We ran N12 on the (100) surface of CaLa2Ni2 [Cmmm] (8.3 Å film) and found that its work function is 2.0 eV. We ran hybrid DFT (HSE06) on the (001) surface plane of triclinic MnIr₂Ni₆ [#2] (10.8 Å film) (remark: not the ground state) and found that its work function is 4.0 eV. When the (110) surface plane of cubic PtPdCu₂ [#225] (10.5 Å film) is calculated with DFT (PBEsol), the work function is 5.3 eV. We ran DFT-LDA on the (10-11) surface plane of rhombohedral Co₅Te₆ [#148] (5.4 Å film) and found that its work function is 4.7 eV. We ran DFT (r2SCAN) on the (100) surface plane of monoclinic RuRh₂Pt₆ [#12] (8.2 Å film) and found that its work function is 5.1 eV. We ran DFT-LDA on the (110) surface of RuRhAl2 [Fm-3m] (10.5 Å film) and found that its work function is 5.0 eV. When the (10-10) surface plane of hexagonal LaRhSn [#189] (12.8 Å film) is calculated with r2SCAN+SOC, the work function is 2.7 eV. When the (110) surface plane of tetragonal ZrTiPd [#107] (11.2 Å film) is calculated with DFT (r2SCAN), the work function is 3.8 eV. When a (110)-oriented slab of Sc₂PtPd (about 9 Å thick, with Li for the outermost Pd) is calculated with DFT (PBEsol), the work function is 3.6 eV. We ran DFT (r2SCAN) on the (11-20) surface plane of rhombohedral Pt₃Ni₄ [#160] (6.6 Å film) and found that its work function is 4.8 eV. When the (110) surface plane of tetragonal Ta₃TiVC₅ [#107] (4.4 Å film) is calculated with DFT (r2SCAN), the work function is 3.4 eV. When a nanosheet of V₃S₂ is calculated with DFT-LDA, the work function is 4.6 eV. When the (110) surface plane of tetragonal NbPd₃Zn₂ [#123] (8.0 Å film) is calculated with DFT (PBEsol), the work function is 4.5 eV. When the (110) surface plane of tetragonal Ti₅Mo₃ [#123] (9.0 Å film) is calculated with DFT-LDA, the work function is 4.8 eV. When the (100) surface of YNi4Sb2 [P42/mnm] (11.1 Å film) is calculated with optPBE-vdW (remark: doubtful: the cells may differ in a second way, such as a distortion that only some of them made, so their differences needn't come from the stated change), the work function is 4.2 eV. We ran hybrid DFT (HSE06) on the (100) surface plane of orthorhombic ScAu₃ [#59] (4.8 Å film) (remark: doubtful) and found that its work function is 4.3 eV. We ran AM05 on the (010) surface plane of monoclinic MgRh₂Zn₃ [#11] (8.1 Å film) and found that its work function is 3.8 eV. We ran DFT (r2SCAN) on the (110) surface plane of cubic CrMnRuSb [#216] (4.3 Å film) and found that its work function is 4.2 eV. When the (0001) surface plane of hexagonal Ag₃Zn₃In [#176] (7.0 Å film) is calculated with HSE12s, the work function is 4.4 eV. When the (11-20) surface of SrIn2N2 [P63/mmc] (5.2 Å film) is calculated with DFT (PBEsol), the work function is 3.4 eV. When the (010) surface of Cr4N [Fdd2] (6.9 Å film) is calculated with DFT (r2SCAN), the work function is 3.7 eV. When the (100) surface plane of monoclinic Hf₂CoAu [#11] (10.0 Å film) is calculated with DFT (r2SCAN), the work function is 4.3 eV. We ran DFT (r2SCAN) on the (100) surface of ZrPd2Cu [Pmmn] (6.8 Å film) and found that its work function is 4.2 eV. We ran vdW-DF-cx on the (100) surface plane of tetragonal PdAu₄Ag₃ [#139] (4.0 Å film) (remark: doubtful) and found that its work function is 4.9 eV. When the (001) surface plane of monoclinic CoRuP₂ [#11] (11.5 Å film) is calculated with DFT (PBEsol), the work function is 5.2 eV. We ran DFT-LDA on the (010) surface of orthorhombic Cu2GeSe3 [Imm2] (5.8 Å film) and found that its work function is 5.1 eV. We ran hybrid DFT (HSE06) on the (110) surface plane of tetragonal VWGe₄ [#123] (4.6 Å film) and found that its work function is 4.5 eV. When the (0001) surface plane of trigonal NbW₂ [#164] (11.0 Å film) is calculated with r2SCAN+SOC, the work function is 3.5 eV. We ran hybrid DFT (HSE06) on the (010) surface plane of orthorhombic Sc₂SiSe [#63] (10.4 Å film) and found that its work function is 3.4 eV. When the (100) surface plane of tetragonal Co₂NiAl [#119] (7.3 Å film) is calculated with mBEEF (remark: doubtful), the work function is 4.7 eV. When the (001) surface plane of orthorhombic Ta₅W₆Mo [#71] (20.3 Å film) is calculated with DFT (r2SCAN), the work function is 4.8 eV. We ran HSEsol on the (110) surface plane of orthorhombic IrPdSi₂ [#26] (9.0 Å film) and found that its work function is 4.6 eV.